Computed values

At the r²SCAN+rVV10 level, Pm-3m CsCl(110) on P42/mnm GeO2(110) shows a work of separation of 0.470 J/m², a shortest nearest-neighbor distance across the interface of 2.31 Å and an interface dipole Δ of -2.27 eV. At the r²SCAN+rVV10 level, FePt (001) deposited on ZnGa₂Se₄ (100) (remark: this method failed a lab check: work of separation) shows a work of separation of 1.92 J/m². At the r²SCAN+rVV10 level, Pd₂Si (11-21) deposited on Al (111) shows a work of separation of 2.59 J/m², a shortest nearest-neighbor distance across the interface of 2.48 Å and a contact potential difference (CPD) of 0.921 eV. According to r²SCAN+rVV10, R-3m MoB2(10-11) on P21/m Zn3Mo2O9(001) (remark: this method failed a lab check: work of separation) has a work of separation of 1.81 J/m².